beta-Si3N4, substitutional Pb on the Si site, charge -1, spin 1/2, about Cs symmetry, nucleus: N with 2 Si at 1.66 Å and 1 Pb at 2.12 Å, 2.12 Å from the atom with the most spin / HSE06 (remark: this charge is never the stable one) / principal ¹⁴N hyperfine value (smallest in size): 48.5 MHz / principal ¹⁴N hyperfine value (middle in size): 48.5 MHz / principal ¹⁴N hyperfine value (largest in size): 65.3 MHz / core-polarization part of the isotropic ¹⁴N hyperfine coupling: -4.67 MHz
cubic diamond (C), Ge–Mg defect pair (Ge_C–Mg_C), net spin 0 μB at charge 0 and 1 μB at charge -1 / r2SCAN (remark: it has rearranged away from the named sites; such values missed their lab check) / emission width at 0 K (hole capture at charge -1): 0.47 eV
O vacancy with added Cl near the interface of HfO2/SiO2 on Si(001), 0.1 Å into the amorphous SiO2 from interface 1, the upper (001) face of Si against SiO2 / TASK (remark: one site in one model; one charge is only metastable; the passivant doesn't stay bonded at the defect; its depth differs with its charge; the same calculation in HSE06 missed its lab check) / transition level above valence band of Si (+1/-1): -1.22 eV
vapor-phase ligand metathesis of SiCl(CH3)3 with GeH4 giving SiH(CH3)3 and GeH3Cl / PW6B95-D3(BJ)//ωB97X-D3(BJ) (remark: not checked against measurements) / activation enthalpy at 298 K (from separated reactants, singlet path): 199.9 kJ/mol
amorphous Ga2O3, O atom (of a hydroxyl; neighbours Ga at 1.87 Å (which has 4 O), Ga at 1.98 Å (5 O); H at 0.983 Å; 0.98 Å from the defect) at interstitial H (charge +1; as a hydroxyl; nearest metals Ga at 2.4 Å, Ga at 2.5 Å, Ga at 2.8 Å, Ga at 3.0 Å and Ga at 3.1 Å) / r²SCAN ΔSCF (remark: a learned potential made the glass; includes a lasting rearrangement of the glass; without the cell's charged background, about 0.2 eV higher per unit of positive charge) / core-level O 1s binding-energy shift (relative to its element's mean in the defect-free film): 1.15 eV
gas-phase reaction WOCl4 + HBr → WOBrCl3 + HCl / ωB97X-D3(BJ) / reaction entropy at 298 K and 1 bar: 10.4 J/(mol K) / zero-point contribution to the reaction enthalpy: 0.5 kJ/mol
cubic zinc-blende AlN with 12.5% of the cations substituted by Be and 12.5% by Ge, stress-free, one quasi-random Al36Be6Ge6N48 cell / PBEsol (remark: not checked against measurements) / energy relative to the wurtzite phase: 5.1 meV per formula unit
isolated (0001)-oriented La2O3 film with 8 cation layers, taken from the hexagonal P-3m1 structure, indexed on a 3.9 × 3.9 × 6.1 Å cell, bare / HSE06 on r²SCAN+rVV10 geometries (remark: this method missed its lab check; the k-mesh can miss a band edge) / ionisation energy (from the bulk band edge, mean of both faces): 6.29 eV